Calculated properties

crystal	symmetry	system	method	remark	result
ZrAu6Al	P4/mmm	-	GGA-PBEsol	-	electronic density of states near the Fermi level (within about 0.2 eV) 0.575 states/eV per atom
BaHOI	P63mc	-	PBEsol+D3(BJ)	doubtful: it includes the strain energy of another functional's geometry	heat of formation -2.07 eV atom⁻¹
ZnTeO4	P2/c, No. 13	under biaxial strain of +2.4% in the (010) plane	HSE06	without LO-TO splitting	ω_max(Γ) 786 cm⁻¹
barium strontium tin sulfide Ba3Sr2SnS6	C2, No. 5	-	r²SCAN	-	computed electronic band gap 2.22 eV
YScCS	R3m, No. 160	-	HSE06	without LO-TO splitting	ω_max(Γ) 511 cm⁻¹
MgH4O2I2	C2/m, No. 12	-	SevenNet-l3i5 (machine-learned potential)	without LO-TO splitting	ω_max(Γ) 3384 cm⁻¹
LiZn2AlO4	I-42m	-	evGW0@PBEsol	-	computed electronic band gap 4.99 eV
niobium germanide NbGe2	P6_222, No. 180	-	SevenNet-l3i5 (machine-learned potential)	without LO-TO splitting	ω_max(Γ) 273 cm⁻¹